| Compound | Symmetry | Case | expt. | Method | Minimum direct gap from r²SCAN-based G₀W₀ [eV] | Offset of the smallest direct gap above the band gap in G0W0 starting from r2SCAN [eV] |
|---|---|---|---|---|---|---|
| MgO | Fm-3m | start: r²SCAN | band gap 7.8 eV (magnesia) | G0W0 from r2SCAN | 8.27 | 0.00 |
| AlBS$_{3}$ | No. 9 | - | - | G0W0 from r2SCAN | 3.66 | 0.01 |
| chalcopyrite AlAs$_{2}$Ga | - | start: r²SCAN | - | G0W0 from r2SCAN | 2.32 | 0.04 |
| dithallium oxide | No. 166 | start: r²SCAN | - | G0W0 from r2SCAN | 1.19 | 0.00 |
| HfNb$_{3}$O$_{6}$ | No. 148 | start: r²SCAN | - | G0W0 from r2SCAN | 2.29 | 0.20 |
| 1T-hafnium(IV) sulfide | No. 164 | start: r²SCAN | - | G0W0 from r2SCAN | 2.90 | 1.00 |
| zinc blende gallium mononitride | - | start: r²SCAN | band gap 3.3 eV (zincblende, 0 K, direct) | G0W0 from r2SCAN | 3.29 | 0.00 |
| Cs2NaZrTeI5 | I4 | start: r²SCAN | - | G0W0 from r2SCAN | 3.09 | 0.02 |
| Be$_{2}$BrCl$_{2}$CsI$_{3}$Li | No. 1 | - | - | G0W0 from r2SCAN | 6.69 | 0.02 |
| Cs$_{3}$GaO$_{3}$ | No. 14 | start: r²SCAN | - | G0W0 from r2SCAN | 4.70 | 0.00 |
| CdGaInP$_{4}$Sn | No. 82 | start: r²SCAN | - | G0W0 from r2SCAN | 1.51 | 0.00 |
| KBa2SrPOTe | Imm2 | - | - | G0W0 from r2SCAN | 2.57 | 0.00 |
| As$_{3}$CuK$_{3}$LiSi | No. 174 | start: r²SCAN | - | G0W0 from r2SCAN | 0.74 | 0.00 |
| HgBeTe2 | I-42d | start: r²SCAN | - | G0W0 from r2SCAN | 2.14 | 0.00 |
| NaGa2(N3)N2 | Cmc21 | start: r²SCAN | - | G0W0 from r2SCAN | 3.81 | 0.00 |
| Se$_{4}$SiSn | No. 82 | start: r²SCAN | - | G0W0 from r2SCAN | 2.99 | 0.01 |